Calculated properties

1. InGaTe, film with its surfaces parallel to the (11-20) planes, approx. thickness 8 Å, Sc instead of the outermost In: HSE12 calculated band gap E_g 0.00 eV